| formula | space group | system | method | remark | result |
|---|---|---|---|---|---|
| monoclinic GaPr₃Se₂ | C2/m, No. 12 | temperature: 300 | Boltzmann equation in r2SCAN | without scattering by electrons; metallic, and in good metals electrons carry most of the heat; the lattice part leaves out scattering by electrons, so may be too high | lattice thermal conductivity (κ_xx + κ_yy + κ_zz)/3 at 300 K (r2SCAN, BTE) 9.98 W/(m K); κ_lat along the lowest-conductivity axis (T = 300 K, r²SCAN) 9.05 W/(m K); max/min LTC anisotropy at 300 K (DFT-r2SCAN + BTE) 1.21 |
| A15 Ta₃Sb | - | - | r2SCAN meta-GGA | - | elastic shear modulus 92 GPa; Young's modulus of elasticity 239 GPa |
| trigonal HfNiBr₆ | P3̄1c, No. 163 | - | r2SCAN+U | - | maximum on-site magnetic moment 1.64 μ_B; magnetic polarization J 0.00 T; energetic preference for ferromagnetism over the lowest-lying alternative ordering -1 meV per magnetic atom |
| orthorhombic ZnMg₂SeS₂ | Cmc2₁, No. 36 | - | a fit to the RPA's screening (on r2SCAN's bands) | - | screening wavenumber 1.20 Å⁻¹ |
| Ca2Sb2S5 | P21/c | - | r2SCAN+rVV10 | - | elastic shear modulus 22 GPa; Young's modulus of elasticity 54 GPa |
| monoclinic HfTl₂Te₃ | P2₁/m, No. 11 | - | r2SCAN meta-GGA | - | lattice contribution to the thermal conductivity at 300 K, maximized over direction (Boltzmann equation, r2SCAN functional) 0.73 W/(m K) |
| tetragonal PbIn₂Se | I4̄2d, No. 122 | - | G₀W₀@HSE06 with spin-orbit coupling | - | E_inv (G0W0, negative for inverted bands) -1.17 eV; energy margin of the class assignment at the G0W0 level 0.14 eV |
| ScV2Al4 | I4/mmm | - | r2SCAN meta-GGA | - | bulk modulus B_0 109 GPa |